DFT results

1. diamond cubic Si in Fd-3m, B on Si's site next to interstitial Cr, charge +1, spin 2, about Cs symmetry, nucleus: Si with 4 Si at 2.36 to 2.42 Å and 1 Cr at 2.82 Å, 2.82 Å from the atom with the most spin, mean of 2 alike: r2SCAN on HSE06 geometries (remark: the isotropic part lacks core polarization) isotropic part of the ²⁹Si hyperfine tensor -1.80 MHz, ²⁹Si anisotropic hyperfine parameter b (with A∥ = a + 2b) -1.79 MHz
2. 4H-SiC in P63mc, O on C's site next to a vacancy of C, 4H polytype, charge -1, spin 1/2, on the hexagonal site of C and the quasi-cubic site of C, about Cs symmetry, nucleus: Si with 4 C at 1.88 to 1.92 Å, 4.15 Å from the atom with the most spin: DD-PBE0 on HSE06 geometries (remark: the isotropic part lacks core polarization) isotropic part of the ²⁹Si hyperfine tensor -29.1 MHz, ²⁹Si anisotropic hyperfine parameter b (with A∥ = a + 2b) -0.16 MHz
3. β-N4Si3 in P63/m, Cr_Si, charge -1, spin 3/2, about Cs symmetry, nucleus: Si with 4 N at 1.66 to 1.74 Å, 2.97 Å from the atom with the most spin, mean of 2 alike: PBEsol on HSE06 geometries (remark: the isotropic part lacks core polarization) isotropic part of the ²⁹Si hyperfine tensor -9.00 MHz, ²⁹Si anisotropic hyperfine parameter b (with A∥ = a + 2b) 0.55 MHz
4. α-quartz SiO2 in P3221, N on O's site next to interstitial H, charge -1, spin 1/2, about C1 symmetry, nucleus: Si with 4 O at 1.59 to 1.62 Å, 3.85 Å from the atom with the most spin: PBEsol on HSE06 geometries (remark: this charge is never the stable one; the isotropic part lacks core polarization) isotropic part of the ²⁹Si hyperfine tensor -62.9 MHz, ²⁹Si anisotropic hyperfine parameter b (with A∥ = a + 2b) -1.86 MHz